Simulation summary

When the gas-phase reaction WCl4(NMe2)2 → WCl3(NMe2)2 + Cl is calculated with a collision-limit estimate on ωB97M-V//PBE0-D3(BJ) (remark: not checked against measurements; unsure, as CCSD(T) disagrees), the log10 of an upper bound on the high-pressure rate constant in s⁻¹ (200 °C) is -7.8, the log10 of an upper bound on the high-pressure rate constant in s⁻¹ (300 °C) is -3.4 and the log10 of an upper bound on the high-pressure rate constant in s⁻¹ (400 °C) is -0.4.